rev-vdW-DF2 predicts that CH3CH(CH3)OH adsorbed on Ru(0001) precovered with 2.5 acac per nm² (1.59 nm² cell, acac: acetylacetonate) (remark: this method missed its lab check on clean surfaces; the clean surface's cell may differ in width) has a coverage-induced change in adsorption energy from the clean surface (positive if weaker) of 0.04 eV.
RPBE//rev-vdW-DF2 gives Ir(C2H4)2(acac) adsorbed on Ir(111) precovered with 6.2 CH3 per nm² (1.61 nm² cell, acac: acetylacetonate) (remark: the same calculation in rev-vdW-DF2 missed its lab check on clean surfaces; it may split as it lands; it binds differently on the clean surface) a coverage-induced change in adsorption energy from the clean surface (positive if weaker) of 0.02 eV.
r2SCAN+rVV10//rev-vdW-DF2 gives SiH3CH3* on Si-terminated CoSi2(111) at a preadsorbed Cp coverage of 4.0 nm⁻² (slab area 1.49 × 10⁻¹⁴ cm² per cell) (remark: the same calculation in rev-vdW-DF2 missed its lab check on clean surfaces; the layer has a lower arrangement that the search missed; the clean surface's cell may differ in width) a coverage-induced change in adsorption energy from the clean surface (positive if weaker) of -0.08 eV.